We ran HISS on interstitial Si near the interface of SiO2 on Si(001) (model 3) (depth of 1.0 Å in amorphous SiO2 from interface 1, 3 O neighbor(s) in charge state +2, 1 H and 3 Si neighbor(s) in charge state 0) (remark: one site in one model; shallow levels aren't counted; includes a wider rearrangement of the stack; the defect moves or rebonds away from this site) and found that its most stable charge state over the full Si bandgap is 0.00 e.